Calculated properties

Crystal  Case  Method  Remark  Mean length of the stretching bonds [Å]  Cartesian force constant between the bond's two atoms (along the bond) [eV/Å²]  Share of the named motion in the band [%]
(101)-oriented alpha-cristobalite SiO2 with 4.9 Q3 Si-OH surface sites per nm²  band of the Si-O stretch of O bonded to Ru and Si (one mode per cell) at the reacting site after the step O-H* + RuCp2 → O-Ru(C5H5)* + CpH, 1.6 nm² per periodic cell  r2SCAN+rVV10  the product may have lower forms  1.592  31.0  79